[DFT-PBEsol] K4ZnNiSe4 in C2/m: elastic-constant Debye temperature TD = 214.6 K
[TPSSh] AgAsF4 in P4/mmm: theoretical electronic band gap = 2.42 eV